{"formula": "In4AuSb5", "sg": "Imm2", "xc": "optB88-vdW", "remark": "doubtful: it includes the strain energy of another functional's geometry", "energy of formation [eV per atom]": 0.00}
{"formula": "orthorhombic Ge2Si2Ta3Te4Zr", "sg": "Fmm2", "xc": "HSE12s", "density of states within about 0.4 eV of the Fermi level [states/eV per atom]": 0.324}
{"formula": "Na2GeBr2Cl2", "sg": "Cmmm", "xc": "revTPSS", "remark": "doubtful: the cell and its end members may not have kept one structure", "energy of mixing from Na2GeBr4 and Na2GeCl4 in the Cmmm structure [meV/atom]": -6.938}
{"formula": "AcZn2VN4", "sg": "I-42m", "case": "+1% uniaxial strain along [001]", "xc": "HSE06", "calculated smallest direct gap [eV]": 2.772}